Computed values

Formula  Space group  Case  Functional  Remark  Result
4H-SiC  -  sulfur-for-carbon substitution next to a vanadium-for-silicon substitution, lowest-energy configuration for each charge state  DFT-HSE06  not checked against measurements  charge-state +1 relaxation volume, Fermi level pinned to the valence band edge 13.0 Å^3; defect relaxation volume in charge state +1 at EF = E_CBM 13.3 Å^3; dE_f/dε_∥ ((001) biaxial strain, tension positive, charge state +1, EF = E_VBM) -476 meV/%; rate of change of formation energy with axial tensile strain, stress applied along [100] only, charge +1, electron chemical potential at the valence band maximum -188 meV/%
zinc-blende ZnSe  F-43m  N on Se's site, in its lowest form at each charge  DFT-r2SCAN  not checked against measurements  charge-state -1 relaxation volume, Fermi level pinned to the valence band edge -29.4 Å^3; defect relaxation volume in charge state -1 at EF = E_CBM -40.0 Å^3; dE_f/dε_∥ ((001) biaxial strain, tension positive, charge state -1, EF = E_VBM) 99 meV/%; rate of change of formation energy with axial tensile strain, stress applied along [110] only, charge -1, electron chemical potential at the valence band maximum 50 meV/%
Ge-I  -  sulfur–tin defect pair (S(Ge)–Sn(Ge)), lowest-energy configuration for each charge state  DFT-HSE06  -  charge-state +2 relaxation volume, Fermi level pinned to the valence band edge 13.8 Å^3; defect relaxation volume in charge state +2 at EF = E_CBM 30.0 Å^3; dE_f/dε_∥ ((001) biaxial strain, tension positive, charge state +2, EF = E_VBM) -81 meV/%; lowest slope of formation energy vs. tensile strain among defect orientations, uniaxial stress along [110], charge +2, Fermi level at the valence band maximum -43 meV/%; strain coefficient of the formation energy (tension positive) for uniaxial loading along [110] with free lateral relaxation, most positive over orientations, charge +2, Fermi level at EV -36 meV/%
monoclinic HfO2  P21/c, monoclinic  niobium–hydrogen defect pair (Nb(Hf)–H(i)), lowest-energy configuration for each charge state  DFT-HSE06  not checked against measurements  relaxation volume of the defect with charge 0 -2.1 Å^3; rate of change of formation energy with (001) in-plane biaxial tensile strain at charge 0 -26 meV/%; ∂E_form/∂ε for [100] uniaxial loading with free lateral relaxation, tensile strain positive, charge 0 7 meV/%